Calculated properties

When tetragonal TaRhCu2 in I4/mmm is calculated with PBEsol+DMFT, the highest long-lived on-site d-electron moment in the paramagnetic (PM) phase is 0.039 Bohr magnetons, the maximum short-time (τ = 0) d-shell moment is 1.207 Bohr magnetons and the quasiparticle mass enhancement 1/Z is 1.021.
We ran PBEsol+DMFT on hexagonal close-packed elemental ruthenium and found that its highest long-lived on-site d-electron moment in the paramagnetic (PM) phase is 0.083 Bohr magnetons, its maximum short-time (τ = 0) d-shell moment is 1.584 Bohr magnetons and its quasiparticle mass enhancement 1/Z is 1.184.
We ran PBEsol+DMFT on monoclinic Cu2VTe3S in Cm and found that its highest long-lived on-site d-electron moment in the paramagnetic (PM) phase is 0.104 Bohr magnetons, its maximum short-time (τ = 0) d-shell moment is 1.836 Bohr magnetons and its quasiparticle mass enhancement 1/Z is 1.042.
When trigonal VZr2S6 in P-31m is calculated with PBEsol+DMFT, the highest long-lived on-site d-electron moment in the paramagnetic (PM) phase is 1.062 Bohr magnetons, the maximum short-time (τ = 0) d-shell moment is 1.906 Bohr magnetons and the quasiparticle mass enhancement 1/Z is 1.942.
When tetragonal RuPt in P4/mmm ([100], [001] shear strain component = +6.75%) is calculated with PBEsol+DMFT, the highest long-lived on-site d-electron moment in the paramagnetic (PM) phase is 0.261 Bohr magnetons, the maximum short-time (τ = 0) d-shell moment is 1.621 Bohr magnetons and the quasiparticle mass enhancement 1/Z is 1.208.
We ran PBEsol+DMFT on cubic ZrPtPdMg in F-43m and found that its highest long-lived on-site d-electron moment in the paramagnetic (PM) phase is 0.014 Bohr magnetons, its maximum short-time (τ = 0) d-shell moment is 0.698 Bohr magnetons and its quasiparticle mass enhancement 1/Z is 1.005.
We ran PBEsol+DMFT on cubic Rh7Co in Fm-3m (remark: not the ground state) and found that its highest long-lived on-site d-electron moment in the paramagnetic (PM) phase is 1.061 Bohr magnetons, its maximum short-time (τ = 0) d-shell moment is 1.752 Bohr magnetons and its quasiparticle mass enhancement 1/Z is 1.558.
When Rb2KPdCl6 in I4/m is calculated with PBEsol+DMFT, the highest long-lived on-site d-electron moment in the paramagnetic (PM) phase is 0.655 Bohr magnetons and the maximum short-time (τ = 0) d-shell moment is 1.138 Bohr magnetons.
When orthorhombic NbW2C2N in Amm2 is calculated with PBEsol+DMFT, the highest long-lived on-site d-electron moment in the paramagnetic (PM) phase is 0.000 Bohr magnetons, the maximum short-time (τ = 0) d-shell moment is 1.631 Bohr magnetons and the quasiparticle mass enhancement 1/Z is 1.026.
When tetragonal NbSiSe in P4/nmm is calculated with PBEsol+DMFT, the highest long-lived on-site d-electron moment in the paramagnetic (PM) phase is 0.092 Bohr magnetons, the maximum short-time (τ = 0) d-shell moment is 1.704 Bohr magnetons and the quasiparticle mass enhancement 1/Z is 1.095.
When Pt2NiPdSi2 in P-4m2 is calculated with PBEsol+DMFT, the highest long-lived on-site d-electron moment in the paramagnetic (PM) phase is 0.021 Bohr magnetons, the maximum short-time (τ = 0) d-shell moment is 0.941 Bohr magnetons and the quasiparticle mass enhancement 1/Z is 1.068.
We ran PBEsol+DMFT on cubic MnTl12 in Im-3 and found that its highest long-lived on-site d-electron moment in the paramagnetic (PM) phase is 3.944 Bohr magnetons and its maximum short-time (τ = 0) d-shell moment is 4.013 Bohr magnetons.
When orthorhombic W2Nb in Cmcm (under biaxial strain of -2.4% in the (100) plane) is calculated with PBEsol+DMFT, the highest long-lived on-site d-electron moment in the paramagnetic (PM) phase is 0.045 Bohr magnetons, the maximum short-time (τ = 0) d-shell moment is 1.701 Bohr magnetons and the quasiparticle mass enhancement 1/Z is 1.025.
When cubic Mn5Al3 in Im-3m is calculated with PBEsol+DMFT, the highest long-lived on-site d-electron moment in the paramagnetic (PM) phase is 3.283 Bohr magnetons and the maximum short-time (τ = 0) d-shell moment is 3.510 Bohr magnetons.
We ran PBEsol+DMFT on Mn4Al4Si3Ge in I4mm and found that its highest long-lived on-site d-electron moment in the paramagnetic (PM) phase is 1.832 Bohr magnetons and its maximum short-time (τ = 0) d-shell moment is 2.505 Bohr magnetons.
When Mn3Ir in Pm-3m is calculated with PBEsol+DMFT, the highest long-lived on-site d-electron moment in the paramagnetic (PM) phase is 0.947 Bohr magnetons, the maximum short-time (τ = 0) d-shell moment is 2.264 Bohr magnetons and the quasiparticle mass enhancement 1/Z is 2.209.
When Ta2NbIr in Fm-3m is calculated with PBEsol+DMFT, the highest long-lived on-site d-electron moment in the paramagnetic (PM) phase is 0.000 Bohr magnetons, the maximum short-time (τ = 0) d-shell moment is 1.669 Bohr magnetons and the quasiparticle mass enhancement 1/Z is 1.018.
We ran PBEsol+DMFT on tetragonal SrNiSi in P4/nmm and found that its highest long-lived on-site d-electron moment in the paramagnetic (PM) phase is 0.051 Bohr magnetons, its maximum short-time (τ = 0) d-shell moment is 0.968 Bohr magnetons and its quasiparticle mass enhancement 1/Z is 1.109.
When trigonal TaWMo2N4 in P-3m1 (pressurized to 3 GPa) is calculated with PBEsol+DMFT, the highest long-lived on-site d-electron moment in the paramagnetic (PM) phase is 0.055 Bohr magnetons, the maximum short-time (τ = 0) d-shell moment is 1.674 Bohr magnetons and the quasiparticle mass enhancement 1/Z is 1.048.
When orthorhombic Ta2Co3Al in Cmmm is calculated with PBEsol+DMFT, the highest long-lived on-site d-electron moment in the paramagnetic (PM) phase is 0.280 Bohr magnetons, the maximum short-time (τ = 0) d-shell moment is 1.437 Bohr magnetons and the quasiparticle mass enhancement 1/Z is 1.379.
When TaNiGa in F-43m is calculated with PBEsol+DMFT, the highest long-lived on-site d-electron moment in the paramagnetic (PM) phase is 0.025 Bohr magnetons and the maximum short-time (τ = 0) d-shell moment is 1.052 Bohr magnetons.
We ran PBEsol+DMFT on hexagonal Zr3Ti3SiAs2 in P-62m and found that its highest long-lived on-site d-electron moment in the paramagnetic (PM) phase is 0.084 Bohr magnetons, its maximum short-time (τ = 0) d-shell moment is 1.633 Bohr magnetons and its quasiparticle mass enhancement 1/Z is 1.098.
We ran PBEsol+DMFT on monoclinic MgZnHfTiN4 in P2/m (under biaxial strain of +1.2% in the (001) plane) and found that its highest long-lived on-site d-electron moment in the paramagnetic (PM) phase is 0.000 Bohr magnetons and its maximum short-time (τ = 0) d-shell moment is 1.300 Bohr magnetons.
When orthorhombic Ru2RhAl3 in Cmmm is calculated with PBEsol+DMFT, the highest long-lived on-site d-electron moment in the paramagnetic (PM) phase is 0.102 Bohr magnetons, the maximum short-time (τ = 0) d-shell moment is 1.377 Bohr magnetons and the quasiparticle mass enhancement 1/Z is 1.165.
We ran PBEsol+DMFT on TiIrRhIn in I-4m2 and found that its highest long-lived on-site d-electron moment in the paramagnetic (PM) phase is 0.081 Bohr magnetons, its maximum short-time (τ = 0) d-shell moment is 1.520 Bohr magnetons and its quasiparticle mass enhancement 1/Z is 1.100.
When tetragonal NbPd2Pt in P4/mmm is calculated with PBEsol+DMFT, the highest long-lived on-site d-electron moment in the paramagnetic (PM) phase is 0.473 Bohr magnetons, the maximum short-time (τ = 0) d-shell moment is 1.789 Bohr magnetons and the quasiparticle mass enhancement 1/Z is 1.258.
We ran PBEsol+DMFT on orthorhombic iron monoaluminide (FeAl) in Imma and found that its highest long-lived on-site d-electron moment in the paramagnetic (PM) phase is 1.186 Bohr magnetons, its maximum short-time (τ = 0) d-shell moment is 2.006 Bohr magnetons and its quasiparticle mass enhancement 1/Z is 3.192.
We ran PBEsol+DMFT on rhombohedral barium titanium trisulfide (BaTiS3) in R-3c and found that its highest long-lived on-site d-electron moment in the paramagnetic (PM) phase is 0.050 Bohr magnetons and its maximum short-time (τ = 0) d-shell moment is 1.464 Bohr magnetons.
When tetragonal MnGaGe in P4/nmm ([110], [001] shear strain component = +0.75%) is calculated with PBEsol+DMFT, the highest long-lived on-site d-electron moment in the paramagnetic (PM) phase is 2.420 Bohr magnetons and the maximum short-time (τ = 0) d-shell moment is 2.906 Bohr magnetons.
When orthorhombic Ta2NbC3 in Immm is calculated with PBEsol+DMFT, the highest long-lived on-site d-electron moment in the paramagnetic (PM) phase is 0.100 Bohr magnetons, the maximum short-time (τ = 0) d-shell moment is 1.655 Bohr magnetons and the quasiparticle mass enhancement 1/Z is 1.027.
When monoclinic Ta2PdAuAl2 in C2/m is calculated with PBEsol+DMFT, the highest long-lived on-site d-electron moment in the paramagnetic (PM) phase is 0.038 Bohr magnetons, the maximum short-time (τ = 0) d-shell moment is 0.781 Bohr magnetons and the quasiparticle mass enhancement 1/Z is 1.009.
We ran PBEsol+DMFT on tetragonal YMn2GeSi in I4mm and found that its highest long-lived on-site d-electron moment in the paramagnetic (PM) phase is 1.983 Bohr magnetons and its maximum short-time (τ = 0) d-shell moment is 2.640 Bohr magnetons.